r²SCAN+U predicts that rhombohedral Mn2FeRuO6 in R-3, no. 148 has a crystallographic density D_x of 5.61 g cm⁻³ and an energy relative to the most stable decomposition products of 27 meV/atom.
HSE gives Mn2TiO6 in P42/mnm a Young's modulus E from the HSE06 hybrid functional of 342 GPa, a shear modulus calculated with the HSE06 hybrid functional of 134 GPa, a bulk modulus calculated with the HSE06 hybrid functional of 253 GPa and a specific modulus of elasticity of 69.4 GPa cm³/g.